r²SCAN gives RaZn2P2 [I4/mmm, No. 139] a mean Bader charge (Ra) of 1.43 e, a mean Bader charge (Zn) of 0.62 e and a mean Bader charge (P) of -1.33 e.
r2SCAN+U shifted to the HSE06 gap predicts that ZnCr2(SeO3)4 [Pc] has a refractive index at 589 nm (at 24° from c) of 1.96, a refractive index at 589 nm (along b) of 1.96 and a refractive index at 589 nm (at 22° from a) of 2.00.
r²SCAN gives TiPdZn2 [F-43m] a states at the Fermi level of 0.47 per eV per atom.
r²SCAN gives CuPtO4 [P21/c] a nearest neighbours (Cu–O) of 1.95 Å and a nearest neighbours (Pt–O) of 1.95 Å.
r²SCAN predicts that Hf2CrPt [P4/mmm, No. 123] has a nearest neighbours (Hf–Cr) of 2.79 Å and a nearest neighbours (Hf–Pt) of 2.85 Å.
r²SCAN predicts that PaRu2Au [P4/mmm, No. 123] has a mean interband ε2 from 800 to 2500 nm of 28.
r²SCAN predicts that TiVGeC [P-6m2] has a quadrupole coupling size (V) of 0.254 MHz, a highest NQR line (V) of 0.054 MHz and a field gradient Vzz (C) of 0.02 ×10²¹ V/m².
r²SCAN gives Zr3Cu4Ga4 [Immm, No. 71] a mean Bader charge (Zr) of 1.52 e, a mean Bader charge (Cu) of -0.48 e and a mean Bader charge (Ga) of -0.66 e.
r2SCAN+rVV10 predicts that Th3Bi2N2 [C2/m, No. 12] has a quadrupole coupling size (N) of 0.420 MHz and a highest NQR line (N) of 0.326 MHz.
r²SCAN predicts that ScIn2Sn [P4/mmm] has an interband ε2 (3 eV) of 15 and an interband ε2 (5 eV) of 6.8.
HSE gives KIn4Br5 [I4/m, No. 87] a calculated least direct gap of 2.21 eV and a calculated band gap with spin-orbit coupling of 2.18 eV.
r2SCAN+U predicts that CaCrF4 [I4/mcm, No. 140] has an effective density of valence states at 300 K of 1.8e+21 per cm³ and a distance to the next valence band of its spin of 0.00 eV.
r²SCAN gives Nb3AuC [Cmcm] an interband ε2 (3 eV) of 16 and an interband ε2 (5 eV) of 11.
r²SCAN gives Zn2InRuO6 [C2/c, No. 15] a quadrupole coupling size (In) of 160 MHz, a highest NQR line (In) of 26.5 MHz, a field gradient Vzz (Ru) of -6.16 ×10²¹ V/m², a field gradient's asymmetry (Ru) of 0.26, a quadrupole coupling size (Ru) of 68.5 MHz and a highest NQR line (Ru) of 20.3 MHz.
r²SCAN predicts that Ca3Cu2Ge3 [Cmcm, No. 63] has a nearest neighbours (Cu–Ge) of 2.49 Å, a nearest neighbours (Ca–Ge) of 3.01 Å and a nearest neighbours (Ca–Cu) of 3.03 Å.
r2SCAN+U shifted to the HSE06 gap gives denningite-type CuMnTe4O10 a refractive index at 589 nm (across c) of 1.95 and a refractive index at 589 nm (along c) of 2.11.
r²SCAN predicts that MgSc2Ta3N6 [C2/m, No. 12] has an interband ε2 (0.5 eV) of 12, an interband ε2 (0.75 eV) of 43, an interband ε2 (1 eV) of 31, an interband ε2 (1.25 eV) of 25, an interband ε2 (1.5 eV) of 28 and an interband ε2 (2 eV) of 13.
r2SCAN+rVV10 predicts that Cs5RuO4F2 [Amm2, No. 38] has a mean electron mass of 43.00 electron masses.
r2SCAN+rVV10 gives SrRhBi2 [Immm] a calculated band gap with spin-orbit coupling of 0.00 eV.
r²SCAN gives Ca3InGa3 [C2/m] a states at the Fermi level of 0.47 per eV per atom.
r²SCAN gives AgMoO2(PO4) [P2_1/c, No. 14] a bulk over shear modulus of 2.29, a longitudinal sound speed of 4.88 km/s, a transverse sound speed of 2.56 km/s, a mean sound speed of 2.87 km/s, a Debye temperature of 366 K and a minimum lattice thermal conductivity of 1.0 W/(m K).
r2SCAN+rVV10 predicts that K2LiInAs2 [Cmce, No. 64] has a shear modulus of 18.2 GPa, a Young's modulus of 45.3 GPa, a Poisson ratio of 0.24, a density of 3.68 g/cm³, a hydrostatic bulk modulus of 29.1 GPa and a universal anisotropy index of 0.47.
r2SCAN+U gives Ce2(SeO3)3 [Pnma] a site moments (Ce) of 0.95 μB.
r²SCAN gives Y4PdCu3 [Pmm2, No. 25] a unscreened plasma energy of free electrons of 3.60 eV, a least unscreened plasma energy over polarisations of 2.83 eV, a lowest plasmon of 12.21 eV, a plasmonic quality −ε1/ε2 at 633 nm of 0.68, a sunlight absorbed by an opaque piece of 38 % and a daylight through a 10 nm film of 39 %.
r2SCAN+rVV10 predicts that Na2EuMgSb2 [Pmc2_1, No. 26] has an energy of formation of -0.83 eV per atom.
r²SCAN gives CaZrPt2 [P4/mmm] a resistivity times mean free path along worst axis of 12.9 ×10⁻¹⁶ Ω m².
r²SCAN gives Co2Al3Si [Fd-3m, No. 227] an elastic constant (C11) of 319 GPa, an elastic constant (C12) of 87.4 GPa and an elastic constant (C44) of 101 GPa.
r²SCAN predicts that La5Co2Cu5 [C2/m] has a nearest neighbours (Co–Cu) of 2.45 Å, a nearest neighbours (Cu–Cu) of 2.61 Å and a nearest neighbours (La–Co) of 2.80 Å.
r²SCAN predicts that Sc2Ni9Al [P4/mmm, No. 123] has an absorption of a small sphere in water (400 to 700 nm) of 13 μm²/μm³ and an absorption of a small sphere in water (700 to 1350 nm) of 3.4 μm²/μm³.
r²SCAN gives SrIrZn3 [C2/m, No. 12] an interband ε2 (3 eV) of 8.6 and an interband ε2 (5 eV) of 5.1.
r2SCAN+rVV10 gives C30H32Cl2Cu2N6O2S2 [C2/m, No. 12] an elastic constant (C46) of -2.9 GPa.
r2SCAN+rVV10 gives C14H14AgClN4O4 [P-1, No. 2] a calculated band gap of 3.64 eV.